compound	symmetry	case	method	vacuum work function [eV]	observed
tetragonal Zr$_{4}$Cu$_{3}$	I4/mmm, no. 139	(107) slab	DFT-r2SCAN	3.8	-
hexagonal SmRh$_{3}$Si$_{2}$	P6/mmm, no. 191	(30-31) slab	DFT-r2SCAN	4.1	-
orthorhombic Nd$_{2}$Co$_{2}$Ga	Immm, no. 71	(001) slab	DFT-r2SCAN	2.0	-
orthorhombic Ti$_{12}$SnSb$_{3}$	Pmmm, no. 47	(212) slab	DFT-r2SCAN	3.6	-
orthorhombic Ti$_{2}$ZnGa$_{3}$	Cmmm, no. 65	(130) slab	DFT-r2SCAN	4.3	-
cubic Hg$_{27}$S$_{26}$Cl	F-43m, no. 216	(110) slab	DFT-r2SCAN	4.5	-
hcp Hf	P6$_{3}$/mmc, no. 194	(10-12) slab	r²SCAN+rVV10	3.7	Hf (P63/mmc): work function = 3.9 eV (commercially pure, 0.2-3% Zr)
Sn3Se4	R-3m	(0001) surface	DFT-r2SCAN	5.3	-
C54 TiGe2	Fddd	(011) surface	DFT-r2SCAN	4.3	-
ScRuAl	P-6m2	(11-22) surface	DFT-r2SCAN	3.7	-
monoclinic Zr$_{4}$Cd$_{2}$O	C2/m, no. 12	(001) slab	DFT-r2SCAN	3.9	-
WAlSi	P3212	(2-1-11) surface	DFT-r2SCAN	4.6	-